According to LDA, Sn$_3$Zr$_5$ in P6$_3$/mcm has a near-Fermi-level density of states (DOS, window half-width ≈ 0.4 eV) of 0.668 states/eV per atom.
According to PBEsol, Y substituting for La (15-fold site) in La3AlO in Cmcm (1 in 18) has a near-Fermi-level density of states (DOS, window half-width ≈ 0.4 eV) of 0.846 states/eV per atom.
According to r2SCAN, a Hf atom occupying a Mo lattice site in Cr3Si-type Mo$_3$Si (8.33% Hf doping) has a near-Fermi-level density of states (DOS, window half-width ≈ 0.4 eV) of 0.452 states/eV per atom.
At the MS-B86bl level, W$_5$Ta$_3$ in R32 shows a near-Fermi-level density of states (DOS, window half-width ≈ 0.4 eV) of 0.743 states/eV per atom and a mixing enthalpy (reference states: W and Ta, both in space group Pm$\bar{3}$n) of -41.95 meV per atom.